crystal & case & theory & remark & isotropic ⁷⁵As hyperfine coupling a [MHz] & axial ⁷⁵As hyperfine coupling b (A∥ = a + 2b) [MHz] \\
\hline
GaAs & Sn$_{\mathrm{Ga}}$-H$_{\mathrm{i}}$, charge +1, spin 1/2, about C3v symmetry, nucleus: As with 4 Ga at 2.45 Å, 6.22 Å from the atom with the most spin, mean of 3 alike & PBEsol on HSE06 geometries & this charge is never the stable one; the isotropic part lacks core polarization; in a test radical the isotropic part was over 25% off the all-electron value & 18.1 & 7.47 \\